Simulation summary

[r²SCAN] Ti2ZnC MAX phase: shear modulus = 77 GPa, E = 194 GPa
[r²SCAN] Mg2Ag6In [I4/mmm, no. 139]: shear modulus = 19 GPa, E = 54 GPa
[r²SCAN] Ti5Sb3N [P63/mcm, no. 193]: shear modulus = 64 GPa, E = 164 GPa
[r2SCAN+rVV10] Ca2Pd2Bi [Immm, no. 71]: shear modulus = 24 GPa, E = 65 GPa
[r²SCAN] Ta5NbC6 [C2/m, no. 12]: shear modulus = 229 GPa, E = 559 GPa
[r²SCAN] VMn [Pm-3m]: shear modulus = 83 GPa, E = 189 GPa
[r2SCAN+rVV10] BaIr2In9 [P6/mmm]: shear modulus = 37 GPa, E = 95 GPa
[r2SCAN+rVV10] LaAg(CO3)2 [Pmc21, no. 26]: shear modulus = 27 GPa, E = 74 GPa
[r²SCAN] Sr3PtZn2 [Pnma]: shear modulus = 14 GPa, E = 37 GPa
[r²SCAN] LiMgN [Pnma, no. 62]: shear modulus = 87 GPa, E = 203 GPa
[r²SCAN] K3AuSn4 [Pmmn, no. 59]: shear modulus = 8 GPa, E = 22 GPa
[r²SCAN] HoTl [Pm-3m, no. 221]: shear modulus = 19 GPa, E = 53 GPa
[r²SCAN] sillenite-type Bi12GaO20: shear modulus = 29 GPa, E = 74 GPa
[r2SCAN+rVV10] ordered Ga2Te2.5S0.5 [Pmm2, no. 25]: shear modulus = 19 GPa, E = 47 GPa
[r²SCAN] ScTi4N6 [Cmcm]: shear modulus = 157 GPa, E = 389 GPa
[r2SCAN+rVV10] Pb3Te2Se [P-3m1, no. 164]: shear modulus = 29 GPa, E = 71 GPa
[r2SCAN+rVV10] SnHPO4 [P21/c]: shear modulus = 17 GPa, E = 44 GPa
[r2SCAN+rVV10] Zn3Bi4Sb2 [P-1]: shear modulus = 19 GPa, E = 49 GPa
[r²SCAN] V6CoGe [Pm-3]: shear modulus = 96 GPa, E = 248 GPa
[r2SCAN+rVV10] chalcopyrite MgGeP2: shear modulus = 34 GPa, E = 89 GPa
[r2SCAN+rVV10] La3B2N4 [Immm, no. 71]: shear modulus = 81 GPa, E = 206 GPa
[r2SCAN+rVV10] Pb27Ti2IrO33 [P1, no. 1]: shear modulus = 17 GPa, E = 43 GPa
[r2SCAN+rVV10] YPd [Cmcm, no. 63]: shear modulus = 29 GPa, E = 80 GPa
[r²SCAN] beta-AgVO3 [Cm, no. 8]: shear modulus = 18 GPa, E = 50 GPa